Computed values

rhombohedral MgZrO₃ (magnesium zirconium trioxide) in R3̄; r²SCAN; ρ 4.69 g cm⁻³; energy above the convex hull of competing phases 73 meV per atom; cohesive energy 6.54 eV per atom
MgNi2W3O12 in P2/c; r2SCAN+U; ρ 7.57 g cm⁻³; energy above the convex hull of competing phases 0 meV per atom
tetragonal Ba₄Bi₂O in I4mm; r2SCAN+rVV10; ρ 6.28 g cm⁻³; energy above the convex hull of competing phases -60 meV per atom; cohesive energy 4.12 eV per atom
orthorhombic Cu₂GeTe₂Se in Cmc2₁; r²SCAN; ρ 5.91 g cm⁻³; energy above the convex hull of competing phases 46 meV per atom; cohesive energy 3.27 eV per atom
monoclinic Nb₂VC₂ in C2/c; r²SCAN; ρ 7.04 g cm⁻³; energy above the convex hull of competing phases 59 meV per atom; cohesive energy 7.14 eV per atom; DOS at the Fermi level 0.52 per eV per atom
Bi3GeS6 in Cmc21; r2SCAN+rVV10; ρ 5.92 g cm⁻³; energy above the convex hull of competing phases 100 meV per atom; cohesive energy 3.35 eV per atom; DOS at the Fermi level 0.42 per eV per atom
Sc4Se3S in Pm-3m; r²SCAN; ρ 4.73 g cm⁻³; energy above the convex hull of competing phases 67 meV per atom; cohesive energy 5.19 eV per atom; DOS at the Fermi level 0.58 per eV per atom
triclinic SrV₄O₁₀ in P1̄; r²SCAN; ρ 3.91 g cm⁻³; energy above the convex hull of competing phases -5 meV per atom; cohesive energy 6.02 eV per atom
monoclinic SbAs₃Te₆ in P2₁/m; r2SCAN+rVV10; ρ 5.88 g cm⁻³; energy above the convex hull of competing phases 31 meV per atom; cohesive energy 2.69 eV per atom
orthorhombic SrPd₃O₆ in Cmmm; r2SCAN+rVV10; ρ 6.96 g cm⁻³; energy above the convex hull of competing phases -7 meV per atom; cohesive energy 4.36 eV per atom
cubic MgO (magnesium monoxide) in F4̄3m; r²SCAN; ρ 2.83 g cm⁻³; energy above the convex hull of competing phases 153 meV per atom; cohesive energy 5.11 eV per atom; vs observed: MgO (Fm-3m): cohesive energy = 1000 kJ/mol; MgO (periclase, Fm-3m): density = 3.6 g/cm³ (298 K)
orthorhombic Sc₃CuO in Cmcm; r²SCAN; ρ 4.44 g cm⁻³; energy above the convex hull of competing phases 60 meV per atom; cohesive energy 5.18 eV per atom; DOS at the Fermi level 0.93 per eV per atom
orthorhombic Hf₄O in Cmce; r²SCAN; ρ 13.29 g cm⁻³; energy above the convex hull of competing phases 8 meV per atom; cohesive energy 6.83 eV per atom; DOS at the Fermi level 0.43 per eV per atom
CuHgS2 in I-42d; r²SCAN; ρ 6.46 g cm⁻³; energy above the convex hull of competing phases 57 meV per atom; cohesive energy 2.78 eV per atom; DOS at the Fermi level 0.70 per eV per atom
beta-bismuth iron oxide in Pnma; r²SCAN; ρ 8.70 g cm⁻³; energy above the convex hull of competing phases 31 meV per atom; cohesive energy 4.55 eV per atom; vs observed: BiFeO3 (perovskite, R3c): density = 8.331 g/cm³ (from unit-cell volume)
Nb5Te4 in I4/m; r²SCAN; ρ 8.11 g cm⁻³; energy above the convex hull of competing phases 17 meV per atom; cohesive energy 5.03 eV per atom; DOS at the Fermi level 0.57 per eV per atom
tetragonal YScSb in P4/nmm; r2SCAN+rVV10; ρ 5.56 g cm⁻³; energy above the convex hull of competing phases -51 meV per atom; cohesive energy 4.81 eV per atom; DOS at the Fermi level 0.63 per eV per atom
tetragonal CaCu₄P₂ in P4₂/mnm; r²SCAN; ρ 5.96 g cm⁻³; energy above the convex hull of competing phases -24 meV per atom; cohesive energy 4.00 eV per atom; DOS at the Fermi level 0.17 per eV per atom
ZrMoP in P4/nmm; r²SCAN; ρ 6.82 g cm⁻³; energy above the convex hull of competing phases 329 meV per atom; cohesive energy 5.65 eV per atom; DOS at the Fermi level 0.48 per eV per atom
As4Se3S3 in P21/m; r2SCAN+rVV10; ρ 4.46 g cm⁻³; energy above the convex hull of competing phases 50 meV per atom; cohesive energy 3.07 eV per atom; vs observed: As4Se3S3 (amorphous): density = 3.92 g/cm³
tetragonal YCo₂Si₂ in I4/mmm; r2SCAN+rVV10; ρ 6.09 g cm⁻³; energy above the convex hull of competing phases -95 meV per atom; cohesive energy 5.57 eV per atom; DOS at the Fermi level 0.42 per eV per atom
orthorhombic AgHgSI in P2₁2₁2₁; r2SCAN+rVV10; ρ 6.71 g cm⁻³; energy above the convex hull of competing phases -7 meV per atom; cohesive energy 2.35 eV per atom; vs observed: AgHgSI (high-temperature orthorhombic): density = 6.7 g/cm³ (X-ray density)
cubic Ga₂TcCl₆ in Fm3̄m; r²SCAN; ρ 3.30 g cm⁻³; energy above the convex hull of competing phases 264 meV per atom; cohesive energy 3.10 eV per atom
trigonal HfTaN in P3m1; r²SCAN; ρ 14.52 g cm⁻³; energy above the convex hull of competing phases 89 meV per atom; cohesive energy 7.58 eV per atom; DOS at the Fermi level 0.20 per eV per atom